First-principles data

Q: What does vdW-DF2 give for BCl$_3$/IrO$_2$(110), clean surface (molecular adsorbate, areal density 0.83 nm⁻²) (remark: the thin slab distorts; at best metastable, as a reacted form is lower in r2SCAN+rVV10)?
A: The shortest adsorbate–surface Cl–Ir distance is 2.43 Å.

Q: What does r²SCAN+rVV10 give for initially unpassivated palladium (111) surface with fluorine adsorbed to an areal density of 5.1 atoms/nm² (cell area 0.79 nm²) (remark: its electronic state is in doubt; r2SCAN+rVV10's magnetism here may be an artefact)?
A: The avg. Bader charge of F(ads) (fcc hollow, bound to 3 Pd) is -0.63 e and the mean F–Pd bond distance for F adsorbed in an fcc hollow and coordinated to 3 Pd is 2.227 Å.